r2SCAN predicts that the (101) surface of NbCoSi (Pnma) (no spin) has a specific surface energy of 2.84 J m-2.